DFT results

[one-shot HSE06 on r2SCAN+rVV10 orbitals and geometries] free-standing α-Ga2O3(01-12) thin film (corundum, R-3c, 8 cation layers), indexing cell 5.0 Å × 5.0 Å × 13.4 Å, H2O uptake of 3 per 27 Å² per side (remark: not checked against measurements): energy relative to the bulk β (C2/m) phase and free H2O at 0 K = -16.6 meV per cation, energy of the crystal that it was cut from relative to the bulk β (C2/m) phase = 72.4 meV per cation